Calculated properties

r2SCAN meta-GGA run on m-hafnia, silicon–nitrogen defect pair (Si_Hf–Nᵢ), -1 charge state, on the oxygen site with 4 hafnium neighbors between 2.14 and 2.25 Å finished: Bader charge of O (one atom 1.9 Å from the defect's centre) = -0.91 e, Bader charge of O (mean over 2 atoms 2.1 Å from the defect's centre) = -1.48 e, Bader charge of O (one atom 2.4 Å from the defect's centre) = -1.47 e, Bader charge of O (one atom 2.5 Å from the defect's centre) = -1.27 e, Bader charge of O (one atom 2.6 Å from the defect's centre) = -1.29 e, Bader charge of O (one atom 2.8 Å from the defect's centre) = -1.32 e
r2SCAN meta-GGA run on corundum (aluminum oxide), gold interstitial (Auᵢ), q = +1 finished: Bader charge of O (one atom 3.3 Å from the defect's centre) = -1.69 e, Bader charge of O (one atom 3.4 Å from the defect's centre) = -1.51 e, Bader charge of Al (one atom 3.8 Å from the defect's centre) = 2.51 e, Bader charge of O (one atom 4.0 Å from the defect's centre) = -1.67 e
r2SCAN on r2SCAN+rVV10 geometries run on bare TiN(100), O atom (bonded to C, and to Ti of the surface; O-C 1.24 Å, O-surface Ti 2.10 Å) of intact adsorbed W(CO)6, coverage 0.86 per nm² finished: Bader charge of O (ground state) = -1.23 e, Bader charge of O (with the core hole, counting its charge) = -0.79 e, adsorbate's gain of Bader electrons with the core hole (which overstates the charge transfer) = 0.86
r2SCAN on r2SCAN+rVV10 geometries run on α-cristobalite SiO2(101) with 4.9 single silanols per nm², surface O atom (bonded to Si, and to Al of the adsorbate; 0.3 Å below the adsorbate-free surface's top heavy atom) beside the adsorbed product of the step O-AlMe(OiPr)* + H → O-Al(OiPr)(CH2)* + H2 (earlier: AlMe2(OiPr) monomer binds at O-H and loses Me as CH4), coverage 0.61 per nm² (remark: the product may have lower forms) finished: Bader charge of O (ground state) = -1.62 e, Bader charge of O (with the core hole, counting its charge) = -0.89 e
r2SCAN on r2SCAN+rVV10 geometries run on bare monoclinic-phase ZrO₂ (1̄11) substrate, surface O atom (bonded to 3 Zr, and to Mo of the adsorbate; 1.2 Å below the adsorbate-free surface's top heavy atom) beside the adsorbed product of the step MoO2Cl2 → MoO2Cl* + Cl*, adsorbed at a surface density of 0.75 × 10¹⁴ per cm² (remark: the product may have lower forms) finished: Bader charge of O (ground state) = -1.31 e, Bader charge of O (with the core hole, counting its charge) = -0.83 e
r2SCAN on r2SCAN+rVV10 geometries run on bare CoSi2(111), ending in a Si-Co-Si trilayer, O atom (bonded to H and C, and to Si of the surface) of intact adsorbed CF3COOH, coverage 0.91 per nm² (remark: at best metastable, as a reacted form is lower) finished: Bader charge of O (ground state) = -1.25 e, Bader charge of O (with the core hole, counting its charge) = -0.81 e, adsorbate's gain of Bader electrons with the core hole (which overstates the charge transfer) = 0.45
r2SCAN meta-GGA run on cassiterite (stannic oxide), tantalum–zinc defect pair (Ta_Sn–Zn_Sn), q = -1 finished: Bader charge of O (mean over 2 atoms 1.4 Å from the defect's centre) = -1.21 e, Bader charge of O (mean over 2 atoms 2.5 Å from the defect's centre) = -1.26 e, Bader charge of O (mean over 2 atoms 2.6 Å from the defect's centre) = -1.28 e, Bader charge of O (mean over 2 atoms 3.4 Å from the defect's centre) = -1.29 e, Bader charge of O (mean over 2 atoms 3.5 Å from the defect's centre) = -1.30 e, Bader charge of O (mean over 2 atoms 3.9 Å from the defect's centre) = -1.29 e
r2SCAN on r2SCAN+rVV10 geometries run on clean InP(110) surface, O atom (bonded to H and C, and to In of the surface) of intact adsorbed MeOH, adsorbed at a surface density of 0.68 × 10¹⁴ per cm² finished: Bader charge of O (ground state) = -1.21 e, Bader charge of O (with the core hole, counting its charge) = -0.82 e, adsorbate's gain of Bader electrons with the core hole (which overstates the charge transfer) = 0.25